At the r2SCAN+U+rVV10 shifted to the HSE06 gap level, TiTl2KBr6 [P-1] shows a RI (long-wavelength limit) of 1.97, a high-frequency relative permittivity of 3.88, a refractive index n (λ = 589 nm) of 2.05, a zero-frequency electronic birefringence Δn(0) of 0.026, a birefringence (λ = 589 nm) of 0.034 and a direct absorption onset at α = 1 μm⁻¹ of 3.51 eV.
According to r2SCAN shifted to the HSE06 gap, InLi4F7 [F-43m] has a RI (long-wavelength limit) of 1.35, a high-frequency relative permittivity of 1.83, a refractive index n (λ = 589 nm) of 1.36, an Abbe number of 95, a direct absorption onset at α = 1 μm⁻¹ of 8.37 eV and a calculated energy difference ΔE (absorption onset minus band gap) of 0.26 eV.
At the r2SCAN shifted to the HSE06 gap level, UAlLaO6 [P-31c] shows a RI (long-wavelength limit) of 1.99, a high-frequency relative permittivity of 3.97, a refractive index n (λ = 589 nm) of 2.04, a zero-frequency electronic birefringence Δn(0) of 0.086, a birefringence (λ = 589 nm) of 0.094 and an Abbe number of 29.
At the r2SCAN+rVV10 shifted to the HSE06 gap level, CuC5NH3I4 [P-1] shows a RI (long-wavelength limit) of 2.23, a high-frequency relative permittivity of 4.98, a refractive index n (λ = 589 nm) of 2.70, a zero-frequency electronic birefringence Δn(0) of 0.671, a birefringence (λ = 589 nm) of 1.409 and a direct absorption onset at α = 1 μm⁻¹ of 2.08 eV.
According to r2SCAN+U shifted to the HSE06 gap, TiNiTeO6 [P-31c] has a RI (long-wavelength limit) of 2.11, a high-frequency relative permittivity of 4.45, a refractive index n (λ = 589 nm) of 2.17, a zero-frequency electronic birefringence Δn(0) of 0.152, a birefringence (λ = 589 nm) of 0.165 and an Abbe number of 24.
According to r2SCAN+rVV10 shifted to the HSE06 gap, HgAg2SiTeSe3 [Cm] has a RI (long-wavelength limit) of 2.96, a high-frequency relative permittivity of 8.76, a refractive index n (λ = 589 nm) of 3.27, a zero-frequency electronic birefringence Δn(0) of 0.074, a birefringence (λ = 589 nm) of 0.406 and a direct absorption onset at α = 1 μm⁻¹ of 0.98 eV.
In the lab, InPS4 (I-4) shows a refractive index of 2.3963 (at 546 nm, in the basal plane). According to r2SCAN shifted to the HSE06 gap, InPS4 [I-4] has a RI (long-wavelength limit) of 2.30, a high-frequency relative permittivity of 5.30, a refractive index n (λ = 589 nm) of 2.42, a zero-frequency electronic birefringence Δn(0) of 0.057, a birefringence (λ = 589 nm) of 0.049 and an Abbe number of 15.
According to r2SCAN shifted to the HSE06 gap, BaBe2(BO3)F3 [P63] has a RI (long-wavelength limit) of 1.53, a high-frequency relative permittivity of 2.35, a refractive index n (λ = 589 nm) of 1.54, a zero-frequency electronic birefringence Δn(0) of 0.049, a birefringence (λ = 589 nm) of 0.050 and an Abbe number of 95.
At the r2SCAN+rVV10 shifted to the HSE06 gap level, Pu2ScLi3Te6 [C2/m] shows a RI (long-wavelength limit) of 2.77, a high-frequency relative permittivity of 7.69, a refractive index n (λ = 589 nm) of 3.19, a zero-frequency electronic birefringence Δn(0) of 0.211, a birefringence (λ = 589 nm) of 0.395 and a direct absorption onset at α = 1 μm⁻¹ of 1.96 eV.
At the r2SCAN shifted to the HSE06 gap level, NpScCaO6 [P-31c] shows a RI (long-wavelength limit) of 2.07, a high-frequency relative permittivity of 4.30, a refractive index n (λ = 589 nm) of 2.15, a zero-frequency electronic birefringence Δn(0) of 0.182, a birefringence (λ = 589 nm) of 0.201 and an Abbe number of 18.
At the r2SCAN shifted to the HSE06 gap level, SbO(SO4) [P-1] shows a RI (long-wavelength limit) of 1.93, a high-frequency relative permittivity of 3.73, a refractive index n (λ = 589 nm) of 2.03, a zero-frequency electronic birefringence Δn(0) of 0.330, a birefringence (λ = 589 nm) of 0.462 and an Abbe number of 11.
At the r2SCAN shifted to the HSE06 gap level, TiVS3 [R-3] shows a RI (long-wavelength limit) of 4.18, a high-frequency relative permittivity of 17.5, a refractive index n (λ = 589 nm) of 2.99, a zero-frequency electronic birefringence Δn(0) of 0.131, a birefringence (λ = 589 nm) of 0.659 and a direct absorption onset at α = 1 μm⁻¹ of 1.15 eV.
At the r2SCAN+rVV10 shifted to the HSE06 gap level, ZrBr2Cl6 [C2/c] shows a RI (long-wavelength limit) of 1.98, a high-frequency relative permittivity of 3.92, a refractive index n (λ = 589 nm) of 2.06, a zero-frequency electronic birefringence Δn(0) of 0.362, a birefringence (λ = 589 nm) of 0.430 and an Abbe number of 16.
At the r2SCAN+rVV10 shifted to the HSE06 gap level, CsMgPO4·6H2O [P63mc] shows a RI (long-wavelength limit) of 1.51, a high-frequency relative permittivity of 2.28, a refractive index n (λ = 589 nm) of 1.52, a zero-frequency electronic birefringence Δn(0) of 0.010, a birefringence (λ = 589 nm) of 0.010 and an Abbe number of 82.
At the r2SCAN shifted to the HSE06 gap level, NbTiLaO6 [Pna21] shows a RI (long-wavelength limit) of 2.23, a high-frequency relative permittivity of 4.97, a refractive index n (λ = 589 nm) of 2.30, a zero-frequency electronic birefringence Δn(0) of 0.093, a birefringence (λ = 589 nm) of 0.116 and an Abbe number of 24.
At the r2SCAN shifted to the HSE06 gap level, CaB2O4 [Cc] shows a RI (long-wavelength limit) of 1.68, a high-frequency relative permittivity of 2.82, a refractive index n (λ = 589 nm) of 1.69, a zero-frequency electronic birefringence Δn(0) of 0.034, a birefringence (λ = 589 nm) of 0.035 and an Abbe number of 74.
According to r2SCAN+U shifted to the HSE06 gap, MgMnSnO4 [Imma] has a RI (long-wavelength limit) of 1.86, a high-frequency relative permittivity of 3.47, a refractive index n (λ = 589 nm) of 1.90, a zero-frequency electronic birefringence Δn(0) of 0.039, a birefringence (λ = 589 nm) of 0.041 and an Abbe number of 24.
At the r2SCAN+rVV10 shifted to the HSE06 gap level, InNaAs [C2/m] shows a RI (long-wavelength limit) of 3.23, a high-frequency relative permittivity of 10.4, a refractive index n (λ = 589 nm) of 3.82, a zero-frequency electronic birefringence Δn(0) of 0.303, a birefringence (λ = 589 nm) of 0.526 and a direct absorption onset at α = 1 μm⁻¹ of 0.98 eV.
At the r2SCAN+rVV10 shifted to the HSE06 gap level, USc2Rb2Se6 [C2/m] shows a RI (long-wavelength limit) of 2.25, a high-frequency relative permittivity of 5.08, a refractive index n (λ = 589 nm) of 2.39, a zero-frequency electronic birefringence Δn(0) of 0.209, a birefringence (λ = 589 nm) of 0.298 and a direct absorption onset at α = 1 μm⁻¹ of 2.44 eV.
At the r2SCAN+rVV10 shifted to the HSE06 gap level, C7H7CuINO2 [P21/c] shows a RI (long-wavelength limit) of 1.91, a high-frequency relative permittivity of 3.63, a refractive index n (λ = 589 nm) of 2.02, a zero-frequency electronic birefringence Δn(0) of 0.171, a birefringence (λ = 589 nm) of 0.229 and a direct absorption onset at α = 1 μm⁻¹ of 2.03 eV.
At the r2SCAN shifted to the HSE06 gap level, Ag2CaGeS4 [I222] shows a RI (long-wavelength limit) of 2.46, a high-frequency relative permittivity of 6.07, a refractive index n (λ = 589 nm) of 2.63, a zero-frequency electronic birefringence Δn(0) of 0.171, a birefringence (λ = 589 nm) of 0.234 and a direct absorption onset at α = 1 μm⁻¹ of 2.69 eV.
According to r2SCAN shifted to the HSE06 gap, AuYb4LiO8 [Cmmm] has a RI (long-wavelength limit) of 2.03, a high-frequency relative permittivity of 4.14, a refractive index n (λ = 589 nm) of 2.08, a zero-frequency electronic birefringence Δn(0) of 0.134, a birefringence (λ = 589 nm) of 0.142 and an Abbe number of 32.
At the r2SCAN shifted to the HSE06 gap level, Ba2CmRuO6 [Fm-3m] shows a RI (long-wavelength limit) of 2.58, a high-frequency relative permittivity of 6.66, a refractive index n (λ = 589 nm) of 2.45, a direct absorption onset at α = 1 μm⁻¹ of 1.65 eV, a calculated energy difference ΔE (absorption onset minus band gap) of 0.16 eV and a direct absorption onset at α = 10 μm⁻¹ of 1.70 eV.
At the r2SCAN shifted to the HSE06 gap level, NaSeO2Br [P21/m] shows a RI (long-wavelength limit) of 2.05, a high-frequency relative permittivity of 4.20, a refractive index n (λ = 589 nm) of 2.15, a zero-frequency electronic birefringence Δn(0) of 0.358, a birefringence (λ = 589 nm) of 0.462 and an Abbe number of 12.